Simulation summary

Within SevenNet-l3i5 (machine-learned potential), K2LaBiS4 [P2/m] is found to have a bulk elastic modulus of 38 GPa.
Within PBEsol, CaTiPt2In [I-4m2, #119] is found to have a bulk elastic modulus of 113 GPa.
Within PET-OMat-S (machine-learned potential), AgCu2InS4 [I-42m, #121] is found to have a bulk elastic modulus of 68 GPa.
BaSrHf3S8 [Cm, #8] was studied in PBEsol, where its bulk elastic modulus equals 54 GPa.
MgScZr2N [P4/mmm, #123] was studied in PBEsol, where its bulk elastic modulus equals 122 GPa.
Within PET-OMAD-S (machine-learned potential), NaPt2Se3 [R-3m, #166] is found to have a bulk elastic modulus of 34 GPa.
Ti4CN2 [I4/mmm, #139] was studied in PET-OMat-S (machine-learned potential), where its bulk elastic modulus equals 216 GPa.
Within PBEsol, Zr2NiSb [Amm2, #38] is found to have a bulk elastic modulus of 135 GPa.
Within MACE-MPA-0 (machine-learned potential), TlSbTeO6 [P312] is found to have a bulk elastic modulus of 54 GPa.
Within PET-OMat-S (machine-learned potential), In8PAs7 [R3m, #160] is found to have a bulk elastic modulus of 49 GPa.
Within PBEsol, TaAu2Al [P6_3/mmc, #194] is found to have a bulk elastic modulus of 180 GPa.
Within PET-MAD-S 1.6+D3(BJ) (machine-learned potential), Fr6O2IBr [P-6m2, #187] is found to have a bulk elastic modulus of 10 GPa.
Within PBEsol, AuCu7 [Fm-3m, #225] is found to have a bulk elastic modulus of 169 GPa.
BaGe2Si2 [P-3m1, #164] was studied in PBEsol, where its bulk elastic modulus equals 53 GPa.
Sr2AlO4 [I4/mmm, #139] was studied in PBEsol, where its bulk elastic modulus equals 122 GPa.
Within PBEsol, Al6SbAsTe4 [C2/m, #12] is found to have a bulk elastic modulus of 66 GPa.
A15 Mo3Ir was studied in PBEsol, where its bulk elastic modulus equals 307 GPa.
Within PBEsol, MgAgZn [I4mm, #107] is found to have a bulk elastic modulus of 76 GPa.
Within PBEsol, Co3PtAl4 [R3, #146] is found to have a bulk elastic modulus of 176 GPa.
MgHfF6 [Fm-3m, #225] was studied in LDA, where its bulk elastic modulus equals 93 GPa.
Zn2Sn2Se3Te [Cm] was studied in r²SCAN, where its bulk elastic modulus equals 17 GPa.
Zr2NiAl [Pmm2, #25] was studied in PET-OMat-S (machine-learned potential), where its bulk elastic modulus equals 104 GPa.
Within PBEsol, BeMg3SeS3 [Cm, #8] is found to have a bulk elastic modulus of 60 GPa.
Within PBEsol, RuRh2Ag [P4/mmm, #123] is found to have a bulk elastic modulus of 232 GPa.